DFT results

crystal & symmetry & system & method & remark & result \\
\hline
CoTi2O5 & Cmcm & - & r2SCAN+U & - & O$_2$ release energy 5.35 eV per molecule; first-stage gravimetric O$_2$ release capacity 6.8 % \\
pyrophanite (manganese titanate) & - & - & r2SCAN+U & - & O$_2$ release energy 8.41 eV per molecule; first-stage gravimetric O$_2$ release capacity 10.6 % \\
silicocarnotite-type Ca$_3$Y$_2$Si$_3$O$_{12}$ & - & species: O2 & DFT-r2SCAN & - & O$_2$ release energy 9.81 eV per molecule; first-stage gravimetric O$_2$ release capacity 2.8 % \\
Ni$_2$TiO$_4$ (nickel orthotitanate) & Fd-3m & species: O2 & DFT-r2SCAN & - & O$_2$ release energy 4.67 eV per molecule; first-stage gravimetric O$_2$ release capacity 7.0 % \\
LiCuSnO$_4$ & C2/m & - & DFT-r2SCAN & the crystal is unstable & O$_2$ release energy -0.90 eV per molecule \\
MgIrO$_4$ & P2/c & - & DFT-r2SCAN & the crystal is unstable & O$_2$ release energy -1.16 eV per molecule \\
Ag$_6$GeO$_4$(SO$_4$) & I4$_1$/amd & - & DFT-r2SCAN & - & O$_2$ release energy 1.02 eV per molecule; first-stage gravimetric O$_2$ release capacity 1.5 % \\